DFT results

Compound & Space group & System & Theory & Remark & Result & measured \\
\hline
CoYSb₂ & No. 129 & (101) surface, slab thickness = 7.8 Å & DFT-HSE06 & - & electronic density of states near the Fermi level (within about 0.2 eV) 0.234 states/eV per atom; spin polarisation in the vicinity of the Fermi level -16.60 %; maximum spin magnetic moment on a single atom 1.781 Bohr magnetons & - \\
Ag₃CaSr & No. 63 & (010) surface, slab thickness = 13.9 Å & PBEsol+D3(BJ) & - & electronic density of states near the Fermi level (within about 0.2 eV) 0.558 states/eV per atom & - \\
HgTl₂Br₄ & No. 12 & (001) surface, slab thickness = 22.2 Å & DFT-HSE06 & - & theoretical band gap Eg 3.05 eV & - \\
2H-molybdenum diselenide & - & - & SOGGA11-X & - & theoretical largest eigenvalue gap in the neighborhood of the Fermi level 2.760 eV; theoretical energy gap between occupied and unoccupied states 2.760 eV & band gap = 1.1 eV (n-type) \\
W₃TaSe₅Te₃ & No. 156 & neutral point defect Seᵢ, 48-atom cell, μi = μi(pure element) & r2SCAN+rVV10 & - & ΔEf 3.13 eV & - \\
CoTa₂ & No. 140 & point defect Sn(Co), 1 of 8 replaced & DFT-HSE06 & - & electronic density of states near the Fermi level (within about 0.4 eV) 0.605 states/eV per atom & - \\
RhMnP & No. 62 & (010) surface, slab thickness = 5.4 Å & DFT-PBEsol & - & net magnetic moment μ 1.05 μ_B/atom & - \\
orthorhombic lanthanum gallate & - & point defect Er(La), 1 of 8 replaced & DFT-PBEsol & - & lattice parameter along the a axis 5.503 Å; cell length b 7.749 Å; c-axis length 5.469 Å; avg. dopant–NN distance (8 neighbors) 2.464 Å; change in average atomic volume -0.695 % & - \\
SrCuO4 & P-1 & (001) surface, 6.1 Å film & DFT-r2SCAN & - & valence band maximum below the vacuum level 5.02 eV & - \\
In2GaAlSb4 & P-4m2 & neutral Al-on-Ga antisite, 32-atom cell & DFT-PBEsol & - & theoretical energy gap between occupied and unoccupied states 0.160 eV & - \\
Ga₂Ni₄Sr & No. 140 & (101) surface, slab thickness = 10.5 Å & DFT-r2SCAN & - & ⟨dNN⟩ 2.448 Å; slab thickness between the outermost nuclei 9.668 Å; minimum nearest-neighbour distance 2.276 Å & - \\
MnLaCsCl₆ & No. 149 & point defect In(Mn), 1 of 6 replaced & DFT-PBEsol & - & total spin moment per cell 26 Bohr magnetons; maximum spin magnetic moment on a single atom 4.449 Bohr magnetons & - \\
Cd₂SrGe₂ & No. 139 & (100) surface, slab thickness = 6.7 Å & DFT-HSE06 & - & vacuum work function 3.93 eV & - \\
Sn₅Ni₅Zr₄Sc & No. 160 & neutral point defect V(Zr) (site 4 of 4), 45-atom cell, μi = μi(pure element) & r2SCAN+rVV10 & - & ΔEf 5.15 eV & - \\
MnCdAl4O8 & F-43m & - & DFT-PBEsol & - & electron band mass 0.32 m_e & - \\
SrIrZn2 & R-3m & (10-10) surface, 9.9 Å film & DFT-HSE06 & - & electronic density of states near the Fermi level (within about 0.2 eV) 0.296 states/eV per atom & - \\
SrGeS₃ & No. 221 & - & DFT-r2SCAN & - & V/N 21.9 Å³/atom & - \\
ScAu4Zn3 & P4/mmm & - & DFT-r2SCAN & - & lattice parameter along the a axis 4.512 Å; c-axis length 6.516 Å & - \\
Lu2NbVO8 & C2 & - & HSE06+BSE & doubtful & binding energy of the lowest zero-momentum exciton 0.769 eV; real part of the complex refractive index at 589 nm with excitonic effects 2.323 & - \\
Al₂Ta₄CN & No. 164 & - & SevenNet-0 (machine-learned potential) & without LO-TO splitting & top zone-centre optical mode 592 1/cm & - \\
Bi₂AgS₃F & No. 11 & (010) surface, slab thickness = 9.8 Å & DFT-r2SCAN & - & EA 3.58 eV & - \\
Pd₃Zr₃GeSi₂ & No. 44 & - & DFT-PBEsol & - & V/N 18.5 Å³/atom & - \\
CuClI & P-1 & (100) surface, 12.1 Å film & DFT (LDA) & doubtful: it includes the strain energy of another functional's geometry & surface formation energy 0.37 J/m2 & - \\
Ga₃InPAs₃ & No. 1 & (010) surface, slab thickness = 4.0 Å & DFT-PBEsol & - & theoretical band gap Eg 1.59 eV & - \\
NbVO₄ & No. 88 & - & r2SCAN+D3(BJ)-ATM & - & theoretical band gap Eg 0.60 eV & - \\
CaOCl & No. 12 & - & HSE06+D3 & - & electron band mass 1.20 m_e & - \\
D022 titanium trialuminide & No. 139 & point defect Ag(Ti), 1 of 16 replaced & DFT-r2SCAN & - & electronic density of states near the Fermi level (within about 0.4 eV) 0.409 states/eV per atom & - \\
Ni₂PdFeN & No. 123 & point defect Al(Fe), 1 of 6 replaced & DFT-r2SCAN & - & electronic density of states near the Fermi level (within about 0.4 eV) 0.688 states/eV per atom; spin polarisation in the vicinity of the Fermi level -54.56 %; total spin moment per cell 21.37 Bohr magnetons; maximum spin magnetic moment on a single atom 3.004 Bohr magnetons & - \\
CuIn2Sb2 & P21/c & (001) surface, 5.6 Å film & HISS+SOC & - & theoretical band gap Eg 0.00 eV & - \\
TaZrScO₆ & No. 102 & (100) surface, slab thickness = 4.8 Å & DFT-r2SCAN & - & EA 3.58 eV & - \\
GaAl7N8 & Fmm2 & neutral N vacancy (site 2 of 5), 64-atom cell, from the pure elements & DFT-PBEsol & doubtful: the cell isn't fully relaxed & ΔEf 4.54 eV & - \\
Ag9In2Bi & P4/mmm & neutral Ag vacancy (site 1 of 4), 24-atom cell & DFT-r2SCAN & - & average displacement of first-nearest-neighbor atoms away from the defect site -0.017 Å; maximum atomic displacement in the host lattice 0.031 Å & - \\